Computed values

Compound  Space group  Case  Theory  Result
In2Al3As4Sb  I-4m2  -  B1WC  computed minimum direct band gap 1.423 eV
HfNb$_2$MoC$_4$ (hafnium niobium molybdenum carbide)  C2/m, monoclinic  uniaxial strain ε = +0.75% along [001]  HSE  density of electronic states g(E) within roughly 0.2 eV on either side of the Fermi level 0.302 states/eV per atom
Ag$_2$CdS$_2$Se$_2$Sn  Ama2, orthorhombic  -  TASK  density of electronic states g(E) within roughly 0.4 eV on either side of the Fermi level 0.238 states/eV per atom
intermetallic Mn$_2$FeGa$_3$  P4/mmm, tetragonal  -  MS-PBEl  net spin moment 0.41 μ_B/atom
MnP-type palladium monosilicide  Pnma, orthorhombic  -  GGA-PBEsol  elastic Debye temperature θ$_D$ 408.4 K
AsPS$_4$Y$_8$  Amm2, orthorhombic  -  MACE-MPA-0 (machine-learned potential)  frequency of the lowest Γ-point optical mode (negative values denote imaginary frequencies) -68.77 1/cm
Mn5Sn2Si  Cmmm  -  GGA-PBEsol  B$_0$ 189 GPa
TaMoN$_2$ (tantalum molybdenum nitride)  P$\bar{3}$m1, trigonal  -  AM05  density of electronic states g(E) within roughly 0.4 eV on either side of the Fermi level 0.371 states/eV per atom